When the gas-phase reaction TiI₄ + CH₃OH → Ti(CH₃O)I₃ + HI is calculated with ωB97X-D3(BJ), the activation entropy at 298 K and 1 bar (from separated reactants, singlet path) is -130.6 J/(mol K) and the zero-point contribution to the activation enthalpy (from separated reactants, singlet path) is -13.8 kJ/mol.
We ran HSE06 on O_i defect in amorphous In-Ga-Zn oxide, cation ratio In:Ga:Zn = 5:1:6 (at a site where it rests at charge 0 as a peroxide ion, with O bonded to Zn at 2.00 Å, In at 2.18 Å, and O bonded to Zn at 2.05 Å, In at 2.20 Å, In at 2.34 Å) (remark: a learned potential made the glass; not checked against measurements, and a related check on crystals missed; a single hole may be bound too weakly; one site in one model; includes a lasting rearrangement of the glass) and found that its effective correlation energy U is -0.70 eV.
When the reaction O-H* + Mo(NtBu)2(NMe2)2 → O-Mo(NtBu)2(NMe2)* + HNMe2 (Mo(NtBu)2(NMe2)2 = bis(tert-butylimido)bis(dimethylamido)molybdenum) at a full inhibitor layer of acetylacetone (enol) (bound by Hacac + OH* → C5H7O2* + H2O; 3.6 per nm²) on amorphous Al2O3 with 7.2 OH per nm² (1.11 nm² cell) is calculated with r2SCAN+rVV10 (remark: not checked against measurements; a surface atom is drawn up, over an unknown barrier; an unconfirmed saddle; crowded by its periodic images; one patch of a glass that a learned potential made; the slab has a lower form), the activation barrier (from the adsorbed state) is 1.61 eV.
When CoF2 adsorbed on Si-terminated CoSi2(111) is calculated with optB88-vdW//rev-vdW-DF2 (remark: the same calculation in rev-vdW-DF2 missed its lab check; some starts fell apart, so it may be short-lived), the adsorption energy (negative if bound) is -2.98 eV and the formation energy (against Co(s), HF(g) and H2(g)) is -0.74 eV.
When gaseous POCl3 (name: phosphoryl chloride) is calculated with ωB97X-D3(BJ), the P-O distance is 1.450 Å, the P-Cl distance (center to ligand) is 1.993 Å, the Cl-P-Cl angle is 103 degrees and the Cl-P-O angle is 115 degrees.
When the band of the rock of SiH3 bonded to C (the higher in wavenumber of 2 such; 2 modes per cell) at the reacting site after the step SiH4(g) → SiH3* + H* (at the two atoms of one dimer (bare Si and bare C)) on adsorbate-free Si(001)-(2x1) (cell area 2.4 nm²) is calculated with r2SCAN+rVV10 (remark: the structure has an imaginary mode, so may not be a minimum; the product may have lower forms), the harmonic wavenumber (intensity-weighted mean) is 703 cm-1 and the harmonic wavenumber with D in place of H is 622 cm-1.
When the reaction Hf(NH2)Br* → Hf(HBr)(NH)* on Hf/N-terminated HfN(100) is calculated with rev-vdW-DF2 (remark: this method puts whole depositions too far uphill; the program warned about an electronic state; a pose with a barely broken bond is lower), the reaction energy (each species adsorbed separately) is 2.88 eV.
We ran BEEF-vdW on rescaled rev-vdW-DF2 geometries on antimony incorporated at one lattice site of the silicon plane that terminates the (112) surface of tetragonal MoSi₂ (remark: the same calculation in rev-vdW-DF2 missed its lab check on pure metals) and found that its substitution energy (Sb taken from gaseous SbH3 minus 3/2 H2, Si returned to solid Si) is -2.09 eV and its segregation energy (from the like site 4.4 Å deep, negative if this site is favored) is -2.60 eV.
When Mo(N(CH3)2) adsorbed on Mo(111) is calculated with RPBE//rev-vdW-DF2 (remark: the same calculation in rev-vdW-DF2 missed its lab check), the formation energy (against Mo(s), CH4(g), NH3(g) and H2(g)) is 1.50 eV.
We ran ωB97M-V//ωB97X-D3(BJ) on the gas-phase ion-pair formation e⁻ + InCl(OMe) → In(OMe)⁺ + Cl⁻ + e⁻ (remark: not checked against measurements) and found that its thermochemical threshold energy at 0 K is 6.68 eV.
We ran r2SCAN on HSE06 geometries on interstitial Pt in α-quartz SiO2 in P3221 (charge +1, spin 1/2, about C2 symmetry, nucleus: O with 2 Si at 1.63 to 1.64 Å, 2.52 Å from the atom with the most spin, mean of 2 alike) (remark: in a test radical the isotropic part was over 25% off the all-electron value) and found that its isotropic ¹⁷O hyperfine coupling a is -37.1 MHz and its axial ¹⁷O hyperfine coupling b (A∥ = a + 2b) is -9.85 MHz.
We ran scalar-relativistic r2SCAN on an isolated pair of neutral F and Sr atoms (lowest electronic state found) and found that its energy of the next electron configuration found above the lowest (0.6 Å apart) is 0.81 eV, its energy of the next electron configuration found above the lowest (0.7 Å apart) is 0.81 eV, its energy of the next electron configuration found above the lowest (0.8 Å apart) is 0.34 eV, its energy of the next electron configuration found above the lowest (0.9 Å apart) is 0.59 eV, its energy of the next electron configuration found above the lowest (1 Å apart) is 0.79 eV and its energy of the next electron configuration found above the lowest (1.1 Å apart) is 0.98 eV.
When the elementary step SiH_ad → H_ad + Si_ad on the Rh(111) surface in the presence of 7.9 coadsorbed CO per nm² (surface cell area 1.01 nm²) is calculated with optB88-vdW//rev-vdW-DF2 (remark: the same calculation in rev-vdW-DF2 missed its lab check on clean surfaces' barriers; the barrier may be too high, as the path starts above the reactants' lowest state; the clean surface's value is doubtful), the energy of the transition state less that on the clean surface, both relative to the gas is 0.38 eV.
We ran r2SCAN+rVV10 on the reaction GeH4(g) → GeH3* + H* (dissociative adsorption; GeH3 goes to the Sn atom and H to the Ge atom) at neighbouring atoms of two dimers in one row (bare Ge and bare Sn) on clean Ge(001)-2×1 (2.56 nm² cell) and found that its zero-point correction to the activation barrier (from the adsorbed state) is -0.06 eV, its zero-point correction to the transition-state energy (relative to the separated reactants) is -0.04 eV, its zero-point correction to the adsorption energy before reaction is 0.02 eV and its zero-point correction to the reaction energy (from the separated reactants to the product) is 0.03 eV.
When an O atom (neighbours Zn at 1.91 Å (which has 4 O), Zn at 1.95 Å (4 O), Zn at 1.96 Å (5 O), Zn at 2.02 Å (4 O); H at 2.14 Å; 2.14 Å from the defect) at interstitial H (charge 0; as H on metal; nearest metals Zn at 1.7 Å, Zn at 2.0 Å, Zn at 2.2 Å, Zn at 2.7 Å and Zn at 2.8 Å) in amorphous In-Zn mixed oxide with a molar In-to-Zn ratio of 1:3 is calculated with HSE06 on r2SCAN geometries (remark: a learned potential made the glass; the structure isn't a minimum in HSE06; this form is never the stable one in HSE06), the net s spin on the atom (in its PAW sphere) is 0.006 electrons and the net p spin on the atom (in its PAW sphere) is 0.073 electrons.
We ran r2SCAN ΔSCF on r2SCAN+rVV10 geometries on a surface N atom (bonded to H and 3 Ga; level with the adsorbate-free surface's top heavy atom) beside reacted acetic acid (split into C2H3O2 (on Ga) and H (on N)) on clean (101̄0) surface of GaN (adsorbed at an areal density of 1.01/nm²) (remark: its lab check passed, but had no case like this; other products may be lower) and found that its core-level N 1s binding energy (from the vacuum level of the adsorbate-free surface, calibrated to one measured line) is 402.91 eV, its core-level N 1s binding-energy shift (relative to the substrate's own line) is 1.12 eV, its initial-state part of the N 1s shift (relative to the substrate's own line) is 0.37 eV and its final-state (screening) part of the N 1s shift (relative to the substrate's own line) is 0.75 eV.